Calculated properties

Compound  System  Theory  Remark  Result
a-SiO2 (4.1 OH/nm²)  etch step (*O)SiF3 + PF3(g) → *OPF2 + SiF4(g) (PF3 breaking the last Si-O back bond; once the site has reacted with 2 HF), at the Si that starts bonded to F at 1.56, F at 1.57, F at 1.57 and O at 1.60 Å, whose 1.60 Å bond breaks, 1.45 nm² cell  HSE06-D3(BJ)//r2SCAN+rVV10  one patch of a glass that a learned potential made; one site of one small amorphous model; the surface is metastable, as it has a lower form  calculated gap of the thin slab with its surface states (before the step) 7.52 eV; highest occupied level of the slab (before the step, relative to vacuum) -9.15 eV; lowest unoccupied level of the slab (before the step, relative to vacuum) -1.62 eV; calculated gap of the thin slab with its surface states (at the transition state) 5.57 eV; calculated gap of the thin slab with its surface states (after the step, with any gaseous product gone) 6.10 eV; highest occupied level of the slab (after the step, with any gaseous product gone, relative to vacuum) -7.90 eV
clean Si(111)-2×2 with adatoms  reaction NH3(g) → NH2* + H* (dissociative adsorption; NH2 goes to the Si adatom and H to the Si rest atom) at an adatom and the nearest rest atom (bare Si and bare Si), 1.54 nm² cell  HSE06-D3(BJ)//r2SCAN+rVV10  its k-points omit Γ, so the gap may be too wide  calculated gap of the thin slab with its surface states (before the step) 1.12 eV; highest occupied level of the slab (before the step, relative to vacuum) -5.25 eV; lowest unoccupied level of the slab (before the step, relative to vacuum) -4.13 eV; calculated gap of the thin slab with its surface states (at the transition state) 1.03 eV; calculated gap of the thin slab with its surface states (with the products adsorbed) 1.03 eV
(0001) surface of β-Si3N4 terminated by NH2 (6.0 nm⁻²) and NH (6.0 nm⁻²)  etch step (*N)2(*NH)Si(OCH3) + HF(g) → (*N)2SiF(OCH3)···*NH2 (HF adding across the Si-N back bond (to *NH)), 1.50 nm² cell  r2SCAN+rVV10  -  calculated gap of the thin slab with its surface states (before the step) 3.76 eV; calculated gap of the thin slab with its surface states (at the transition state) 3.89 eV; calculated gap of the thin slab with its surface states (with the products adsorbed) 3.79 eV
Cl/Si0.5Ge0.5(100)-(2×1) at a coverage of one Cl on each dimer atom  etch step Cl2(g) → Cl (on the site's neighbour Ge and the site's own Ge) + Cl (on the site's own Ge), with the surface's Ge-Ge parted (the first reaction of Cl2 near the Ge-Si back bond of (*Ge)(*Si)GeCl2; once the site has reacted with 1 Cl2), at a site with one Ge that starts bonded to Cl at 2.18, Cl at 2.27, Si at 2.44 and Ge at 2.52 Å, 1.22 nm² cell  HSE06-D3(BJ)//r2SCAN+rVV10  includes the strain of a crowded layer; its k-points omit Γ, so the gap may be too wide; one random arrangement of the alloy  calculated gap of the thin slab with its surface states (before the step) 1.84 eV; highest occupied level of the slab (before the step, relative to vacuum) -6.55 eV; lowest unoccupied level of the slab (before the step, relative to vacuum) -4.70 eV; calculated gap of the thin slab with its surface states (at the transition state) 1.55 eV; calculated gap of the thin slab with its surface states (with the products adsorbed) 1.98 eV